Simulation summary

crystal; system; theory; remark; peak cross-section of the O K-edge absorption (1st of 4 peaks) [Mb]; peak cross-section of the O K-edge absorption (2nd of 4 peaks) [Mb]; peak cross-section of the O K-edge absorption (3rd of 4 peaks) [Mb]; peak cross-section of the O K-edge absorption (4th of 4 peaks) [Mb]
non-crystalline InGaZnO4 formed by cooling at 270 kelvin per picosecond; O atom (neighbours Ga at 1.84 Å (which has 4 O), In at 2.07 Å (5 O), In at 2.17 Å (5 O)), melt-quench model no. 1, without defects, 1 eV smearing, energy calibration from the experimental ZnO peak position; LAK with a full core hole on r²SCAN geometries; "not checked against measurements; a learned potential made the glass"; 1.07; 0.79; 0.47; 0.50